compound	space group	method	mean distance from P to its 3 nearest neighbours [Å]	mean distance from As to its 3 nearest neighbours [Å]
As3P	Cm	PBE+D3(BJ)	2.391	2.461